First-principles data

(110) NiCoB surface (space group Fmmm, no. 69), 7.1 Å thick film by PBEsol -> vacuum work function 4.85 eV
(001) rock-salt zirconium mononitride surface, 6.9 Å thick film by PBE -> surface formation energy 1.38 J/m²
TaWMoP3 (space group Cm), C substituting for P (next to 1 Mo, 3 Ta and 2 W), 5.56% C by PBEsol -> density of states N(E) averaged over approximately EF ± 0.4 eV 0.430 states/eV per atom
(11-20) AlWN2 surface (space group P3m1, no. 156), 5.9 Å thick film by PBEsol -> calculated band-gap energy 0.33 eV
(010) Hg2CdTe3 surface (space group Imm2, no. 44), 20.7 Å thick film by PBEsol -> mean nearest-neighbor separation 2.789 Å, slab thickness between the outermost nuclei 18.79 Å, shortest interatomic distance 2.760 Å
TiHfN2F2 (space group Pm, no. 6) by HSE06 -> calculated largest gap near EF 3.163 eV, calculated energy of the lowest unoccupied state relative to the highest occupied state 3.163 eV
HfTi2NbSi8 (space group Pm), neutral Ti vacancy (site 1 of 2), 24-atom cell by PBEsol -> density of states N(E) averaged over approximately EF ± 0.4 eV 0.256 states/eV per atom
Ge2SiC (space group P3m1), As substituting for Ge (3-fold site), 1 in 18 by PBEsol -> lattice parameter along the a axis 3.555 Å, unit-cell edge length c 5.962 Å, average distance from the dopant site to its 3 nearest neighbors 2.363 Å, relative change in volume per atom 0.897 %